First-principles data

crystal, theory, remark, "intrinsic activation energy of the surface step, from the adsorbed reactant [eV]"
BH2* dissociation to BH* + H* at the (110) surface of molybdenum, optB88-vdW//rev-vdW-DF2, the same calculation in rev-vdW-DF2 missed its lab check, 0.42